At the r2SCAN meta-GGA level, Li3Ba2F7 (P-421m) shows a density of 3.92 g/cm³, an energy above competing phases of 70 meV/atom and a cohesive energy of 4.87 eV/atom.

According to r2SCAN meta-GGA, Cu1 K1 S1 (P4/nmm) has a density of 3.67 g/cm³ and a cohesive energy of 3.31 eV/atom.